CaZnW2O8 [I-4]
functional: r2SCAN meta-GGA
remark: doubtful: the cell and its end members may not have kept one structure
mixing enthalpy with respect to I41/a CaWO4 and I41/a ZnWO4: 32.58 meV per atom